amorphous SiO2 with 4.1 OH per nm², reaction O-H* + Mo(cht)(CO)3 → O-Mo(CO)3(cht·H)* (Mo(cht)(CO)3 = tricarbonyl(cycloheptatriene)molybdenum) at a full inhibitor layer of (dimethylamino)trimethylsilane (bound by SiMe3(NMe2) + H* → SiC3H9* + C2H7N; 2.8 per nm²), 1.45 nm² cell by optB88-vdW//r2SCAN+rVV10 (remark: not checked against measurements; from a constrained structure, not a true saddle; one patch of a glass that a learned potential made; the slab has a lower form; the true top may be higher) -> E$_{TS}$ − E(separated reactants) 1.53 eV, barrier height measured from the adsorbed state 2.36 eV, shift of the transition-state energy by the inhibitor, inhibited less uninhibited surface, each at its best site 1.79 eV